According to optB88-vdW//rev-vdW-DF2, HCHO* → CH2* + O* on Mo(110) precovered with 6.2 I/nm² (1.12 nm² of surface per periodic cell) (remark: the same calculation in rev-vdW-DF2 missed its lab check on clean surfaces' barriers; any barrier to entering the layer is left out) has a saddle-point energy with respect to the gaseous reactant of -1.05 eV.
According to rev-vdW-DF2, the reaction Sc(acac)3* → Sc(acac)2* + acac* on Al/Sc-terminated Al3Sc(111) precovered with 15.3 Al per nm² (2.03 nm² cell, acac: acetylacetonate) (remark: this method missed its lab check on clean surfaces' barriers; the barrier may be far too high, as the path may not begin at the reactant's lowest pose; the surface itself rearranges; DFT didn't follow the whole path) has a saddle-point energy with respect to the gaseous reactant of -1.45 eV.
According to RPBE//rev-vdW-DF2, the reaction Si2Cl6* → 2 SiCl3* on Si-terminated CoSi2(111) precovered with 3.6 CO per nm² (1.12 nm² cell) (remark: only an estimate, as no saddle converged) has a saddle-point energy with respect to the gaseous reactant of 2.58 eV.
At the r²SCAN+rVV10//rev-vdW-DF2 level, N2H4* → NH2NH* + H* on Ru(0001) with 1.9 chd per nm² (1.59 nm² cell, chd: 1,3-cyclohexadiene) (remark: the same calculation in rev-vdW-DF2 missed its lab check on clean surfaces' barriers; any barrier to entering the layer is left out) shows a saddle-point energy with respect to the gaseous reactant of -0.44 eV.
At the RPBE//rev-vdW-DF2 level, the reaction cyclo[C(CH3)(SiH3)CHCHCHCH]* → (MeCp)* + SiH3* on Si-terminated ZrSi2(021) (axes c < a < b) shows a saddle-point energy with respect to the gaseous reactant of 0.94 eV.
According to RPBE//rev-vdW-DF2, the Br-transfer step from adsorbed SiHBr3 to the W(110) surface, SiHBr3* → SiHBr2* + Br* (remark: it probably has a faster way to split) has a saddle-point energy with respect to the gaseous reactant of 0.47 eV.
At the r²SCAN+rVV10//rev-vdW-DF2 level, SiCl4(a) → SiCl3(a) + Cl(a) on Si-terminated TaSi2(10-12) predosed to a coverage of 15.7 F atoms/nm² (1.53 nm² of surface per periodic cell) (remark: the same calculation in rev-vdW-DF2 missed its lab check on clean surfaces' barriers; the layer has a lower arrangement that the search missed; the barrier may be far too high, as the path may not begin at the reactant's lowest pose; the surface itself rearranges; counts from the reactant's rearranged layer; the top may be too high, as its layer is in a higher form than the reactant's; the search may have missed a lower arrangement of the layer; may include a further rebuilding of the surface) shows a saddle-point energy with respect to the gaseous reactant of 1.76 eV.
At the optB88-vdW//rev-vdW-DF2 level, the reaction TiCpCl3* → TiCpCl2* + Cl* on Al-terminated γ-TiAl(110) precovered with 7.3 CH3 per nm² (1.37 nm² of surface per periodic cell) (remark: the same calculation in rev-vdW-DF2 missed its lab check on clean surfaces' barriers; the surface itself rearranges; counts from the reactant's rearranged layer; any barrier to entering the layer is left out) shows a saddle-point energy with respect to the gaseous reactant of 0.02 eV.